Simulation summary

| Formula | Space group | Theory | Result |
|---|---|---|---|
| cubic Cu₂PtGa | F4̄3m, #216 | r2SCAN | mean atoms-in-molecules (AIM) basin volume for Cu 11.2 Å³; mean atoms-in-molecules (AIM) basin volume for Pt 19.1 Å³; mean atoms-in-molecules (AIM) basin volume for Ga 11.4 Å³ |
| hexagonal NdRhIn | P6̄2m, #189 | r2SCAN | mean atoms-in-molecules (AIM) basin volume for Nd 20.1 Å³; mean atoms-in-molecules (AIM) basin volume for Rh 24.8 Å³; mean atoms-in-molecules (AIM) basin volume for In 22.3 Å³ |
| tetragonal Rh₂CuIn | P4/mmm, #123 | r2SCAN | mean atoms-in-molecules (AIM) basin volume for Rh 16.6 Å³; mean atoms-in-molecules (AIM) basin volume for Cu 11.0 Å³; mean atoms-in-molecules (AIM) basin volume for In 14.2 Å³ |
| tetragonal HfAs₂ | P4/nmm, #129 | r2SCAN | mean atoms-in-molecules (AIM) basin volume for Hf 13.5 Å³; mean atoms-in-molecules (AIM) basin volume for As 21.5 Å³ |
| orthorhombic BaMnO₂Se | Cmcm, #63 | r2SCAN | mean atoms-in-molecules (AIM) basin volume for Ba 26.0 Å³; mean atoms-in-molecules (AIM) basin volume for Mn 9.1 Å³; mean atoms-in-molecules (AIM) basin volume for O 15.5 Å³; mean atoms-in-molecules (AIM) basin volume for Se 37.2 Å³ |
| orthorhombic Ca₂RuPtSn₄ | Amm2, #38 | r2SCAN | mean atoms-in-molecules (AIM) basin volume for Ca 14.1 Å³; mean atoms-in-molecules (AIM) basin volume for Ru 23.3 Å³; mean atoms-in-molecules (AIM) basin volume for Pt 26.6 Å³; mean atoms-in-molecules (AIM) basin volume for Sn 25.5 Å³ |
| rhombohedral YZr₆Sn₄ | R3̄m, #166 | r2SCAN | mean atoms-in-molecules (AIM) basin volume for Y 17.8 Å³; mean atoms-in-molecules (AIM) basin volume for Zr 18.8 Å³; mean atoms-in-molecules (AIM) basin volume for Sn 32.1 Å³ |
| TaRhIr2 | P4/mmm | r2SCAN | mean atoms-in-molecules (AIM) basin volume for Ta 11.4 Å³; mean atoms-in-molecules (AIM) basin volume for Rh 14.3 Å³; mean atoms-in-molecules (AIM) basin volume for Ir 16.5 Å³ |
| hexagonal Sc₆RhBi₂ | P6̄2m, #189 | r2SCAN | mean atoms-in-molecules (AIM) basin volume for Sc 14.2 Å³; mean atoms-in-molecules (AIM) basin volume for Rh 40.1 Å³; mean atoms-in-molecules (AIM) basin volume for Bi 41.9 Å³ |
| LaAcCr2O8 | I-4m2 | r2SCAN+U | mean atoms-in-molecules (AIM) basin volume for La 18.2 Å³; mean atoms-in-molecules (AIM) basin volume for Cr 7.8 Å³; mean atoms-in-molecules (AIM) basin volume for Ac 20.5 Å³; mean atoms-in-molecules (AIM) basin volume for O 16.5 Å³ |
| monoclinic Yb₂OS₂ | P2₁/c, #14 | r2SCAN | mean atoms-in-molecules (AIM) basin volume for Yb 13.7 Å³; mean atoms-in-molecules (AIM) basin volume for O 12.8 Å³; mean atoms-in-molecules (AIM) basin volume for S 26.5 Å³ |
| monoclinic C₁₂H₁₂N₂S₂ | P2₁/c, #14 | r2SCAN+rVV10 | mean atoms-in-molecules (AIM) basin volume for C 10.2 Å³; mean atoms-in-molecules (AIM) basin volume for H 6.2 Å³; mean atoms-in-molecules (AIM) basin volume for N 15.3 Å³; mean atoms-in-molecules (AIM) basin volume for S 23.9 Å³ |